r2SCAN+rVV10 run on α-AlF3(01-12) at the pentacoordinated surface site, reaction Al* + 3 F* + HNMe2(g) → Al vacancy + AlF2(NMe2)(g) + HF(g) at a top Al atom (originally bonded to 5 F), cell area 1.92 nm² (remark: this method missed its lab check on which materials etch) finished: overall reaction energy per atom removed = 6.59 eV
r2SCAN+rVV10 run on non-crystalline ZrF4, reaction Zr* + 4 F* + 3 Al(CH3)3(g) → Zr vacancy + ZrF(CH3)3(g) + 3 AlF(CH3)2(g) at a top Zr atom (originally bonded to 6 F), cell area 1.39 nm² (remark: this method missed its lab check on which materials etch; one site of one small amorphous model) finished: overall reaction energy per atom removed = 3.90 eV
RPBE//r2SCAN+rVV10 run on ZnO (bulk) (P63mc), etch reaction ZnO(s) + 2 HCl(g) + 2 N2H4(g) → ZnCl2(N2H4)2(g) + H2O(g) (remark: only r2SCAN+rVV10 has a lab check's verdict; the last uptake includes an O atom's return to its site) finished: overall reaction energy per atom removed = -2.08 eV
ωB97M-V//r2SCAN+rVV10 run on amorphous Al2O3 (7.2 F nm⁻²), reaction Al* + 3 F* + C2H6(g) → Al vacancy + AlF2(C2H5)(g) + HF(g) at a top Al atom (originally bonded to 2 O and 2 F), cell area 1.11 nm² (remark: r2SCAN+rVV10 missed its lab check on which materials etch; one patch of a glass that a learned potential made; the surface is metastable, as it has a lower form) finished: overall reaction energy per atom removed = 4.95 eV
ωB97M-V//r2SCAN+rVV10 run on bulk HfF4 (C2/c), etch reaction HfF4(s) + 2 CH4(g) → HfF2(CH3)2(g) + 2 HF(g) (remark: only r2SCAN+rVV10 has a lab check's verdict) finished: overall reaction energy per atom removed = 7.33 eV
RPBE//r2SCAN+rVV10 run on LaF3 (bulk) (P-3c1), etch reaction LaF3(s) + 2 HCOOH(g) → LaF(HCOO)2(g) + 2 HF(g) (remark: only r2SCAN+rVV10 has a lab check's verdict) finished: overall reaction energy per atom removed = 2.45 eV
r2SCAN+rVV10 run on Cl-terminated (-111) surface of monoclinic HfO2 with 9.2 Cl atoms per nm², reaction Hf* + 4 Cl* + Hdmae(g) → Hf vacancy + HfCl3(dmae)(g) + HCl(g) (dmae = 2-dimethylaminoethoxide) at a top Hf atom (originally bonded to 4 O and 3 Cl), cell area 1.31 nm² (remark: this method missed its lab check on which materials etch; includes the strain of a crowded layer; may include a rearrangement of the surface) finished: overall reaction energy per atom removed = 0.95 eV
ωB97M-V//r2SCAN+rVV10 run on F-terminated β-Ga2O3(010) (11.6 F/nm²), reaction Ga* + 3 F* + 2 PMe3(g) → Ga vacancy + GaF3(PMe3)2(g) at a top Ga atom (originally bonded to 3 F and 2 O), cell area 1.37 nm² (remark: not checked against measurements; the surface is metastable, as it has a lower form) finished: overall reaction energy per atom removed = 2.52 eV
ωB97M-V//r2SCAN+rVV10 run on NiCl2 (bulk) (R-3m), etch reaction NiCl2(s) + HNMe2(g) → NiCl(NMe2)(g) + HCl(g) (remark: only r2SCAN+rVV10 has a lab check's verdict) finished: overall reaction energy per atom removed = 3.47 eV
r2SCAN+rVV10 run on ScF3(100) at its fivefold site, reaction Sc* + 3 F* + 3 HI(g) → Sc vacancy + ScI3(g) + 3 HF(g) at a top Sc atom (originally bonded to 5 F), 1.62 nm² cell (remark: this method missed its lab check on which materials etch; the vacancy's form may be peculiar to r2SCAN+rVV10) finished: overall reaction energy per atom removed = 6.03 eV
ωB97M-V//r2SCAN+rVV10 run on non-crystalline HfF4, reaction Hf* + 4 F* + 2 SiCl4(g) → Hf vacancy + HfF2Cl2(g) + 2 SiFCl3(g) at a top Hf atom (originally bonded to 6 F), cell area 1.39 nm² (remark: r2SCAN+rVV10 missed its lab check on which materials etch; one site of one small amorphous model) finished: overall reaction energy per atom removed = 2.37 eV
RPBE//r2SCAN+rVV10 run on bulk MgCl2 (R-3m), etch reaction MgCl2(s) + CH3OH(g) → MgCl(OCH3)(g) + HCl(g) (remark: only r2SCAN+rVV10 has a lab check's verdict) finished: overall reaction energy per atom removed = 2.39 eV
RPBE//r2SCAN+rVV10 run on In2O3 (bulk) (Ia-3), etch reaction 1/2 In2O3(s) + 3 HCl(g) + 2 PEt3(g) → InCl3(PEt3)2(g) + 1.5 H2O(g) (remark: only r2SCAN+rVV10 has a lab check's verdict) finished: overall reaction energy per atom removed = -2.64 eV
rev-vdW-DF2//r2SCAN+rVV10 run on non-crystalline AlOF, reaction Al* + 3 F* + 3 C2H6(g) → Al vacancy + Al(C2H5)3(g) + 3 HF(g) at a top Al atom (originally bonded to 4 F and 2 O), rebuilt surface geometry, in-plane cell area 1.39 nm² (remark: r2SCAN+rVV10 missed its lab check on which materials etch; one site of one small amorphous model) finished: overall reaction energy per atom removed = 10.66 eV
rev-vdW-DF2//r2SCAN+rVV10 run on Cu(111) with an adatom, reaction Cu* + HCl(g) + CNCH3(g) → CuCl(CNCH3)(g) + 0.5 H2(g) at the added Cu atom (originally bonded to 3 Cu), 1.37 nm² cell (remark: not checked against measurements) finished: overall reaction energy per atom removed = -1.28 eV
RPBE//r2SCAN+rVV10 run on CoCl2(10-14), reaction Co* + 2 Cl* + HBr(g) → Co vacancy + CoClBr(g) + HCl(g) at a top Co atom (originally bonded to 5 Cl), cell area 1.49 nm² (remark: r2SCAN+rVV10 missed its lab check on which materials etch) finished: overall reaction energy per atom removed = 0.74 eV
RPBE//r2SCAN+rVV10 run on MgF2(110), reaction Mg* + 2 F* + pyridine(g) → Mg vacancy + MgF2(py)(g) (py = pyridine) at a top Mg atom (originally bonded to 5 F), cell area 1.58 nm² (remark: not checked against measurements) finished: overall reaction energy per atom removed = 3.21 eV
RPBE//r2SCAN+rVV10 run on YF3(010), reaction Y* + 3 F* + NH3(g) → Y vacancy + YF3(NH3)(g) at a top Y atom (originally bonded to 8 F), 1.66 nm² cell (remark: not checked against measurements) finished: overall reaction energy per atom removed = 2.39 eV
RPBE//r2SCAN+rVV10 run on clean (110) facet of rutile-structured TiO2, reaction Ti* + 4 CF3COOH(g) → Ti vacancy holding 4 H + Ti(CF3COO)4(g) at a top Ti atom (originally bonded to 5 O), cell area 1.15 nm² (remark: r2SCAN+rVV10 missed its lab check on which materials etch; sensitive to the slab's thickness) finished: overall reaction energy per atom removed = 0.22 eV
rev-vdW-DF2//r2SCAN+rVV10 run on ZnF2 (bulk) (P42/mnm), etch reaction ZnF2(s) + HBr(g) → ZnFBr(g) + HF(g) (remark: only r2SCAN+rVV10 has a lab check's verdict) finished: overall reaction energy per atom removed = 1.39 eV